DFT results

formula  case  method  remark  zero-point energy correction [eV]
gaseous TiOF⁻  triplet, anion of: fluorooxotitanium  ωB97X-D3(BJ)  a ground state's spin is unsure  0.106